Crystal & Symmetry & System & Method & Result \\
\hline
monoclinic La$_4$N$_2$S$_3$ & C2/m & holes & r2SCAN with spin–orbit coupling & Seebeck coefficient at 300 K (doping 1e+18 per cm³) 600 μV/K; Seebeck coefficient at 300 K (doping 1e+19 per cm³) 402 μV/K; Seebeck coefficient at 300 K (doping 1e+20 per cm³) 216 μV/K; Seebeck coefficient at 300 K (doping 1e+21 per cm³) 88 μV/K \\
KZn₄Sb₃O₁₂ & #146 & free carriers (electrons) & HSE06 with spin–orbit coupling & Seebeck coefficient at 300 K (doping 1e+18 per cm³) -339 μV/K; Seebeck coefficient at 300 K (doping 1e+19 per cm³) -156 μV/K; Seebeck coefficient at 300 K (doping 1e+20 per cm³) -43 μV/K \\
monoclinic GeSi$_2$As$_3$ & C2/m & electrons as charge carriers & HSE06 with spin–orbit coupling & Seebeck coefficient at 300 K (doping 1e+18 per cm³) -476 μV/K; Seebeck coefficient at 300 K (doping 1e+19 per cm³) -282 μV/K; Seebeck coefficient at 300 K (doping 1e+20 per cm³) -114 μV/K; Seebeck coefficient at 300 K (doping 1e+21 per cm³) -34 μV/K \\
monoclinic Zr$_3$Pd$_4$As$_4$ & Pm & holes & HSE06 with spin–orbit coupling & Seebeck coefficient at 300 K (doping 1e+18 per cm³) -3 μV/K; Seebeck coefficient at 300 K (doping 1e+19 per cm³) -3 μV/K; Seebeck coefficient at 300 K (doping 1e+20 per cm³) -2 μV/K; Seebeck coefficient at 300 K (doping 1e+21 per cm³) 21 μV/K \\